Calculated properties

single oxygen vacancy flanked by 2 N that substitute for 2 O, near the interface of amorphous Al₂O₃ on amorphous InGaZnO₄, depth in a-InGaZnO₄ = 6.4 Å, relative to interface 1; TASK (remark: one site in one model; a metastable level in HSE06; includes a wider rearrangement of the stack; an unsure charge correction; the same calculation in HSE06 missed its lab check); transition level above valence band of amorphous InGaZnO4 (+3/+2) 1.20 eV
aqueous conversion of [Co(NH3)3(H2O)3]²⁺ (octahedral, quartet) to [Co(NH3)3(H2O)3]²⁺ (octahedral, doublet); PBE0-D3(BJ)/SMD//B3LYP-D4 with no outer waters (remark: not checked against measurements); standard Gibbs energy change at 25 °C 46.4 kJ/mol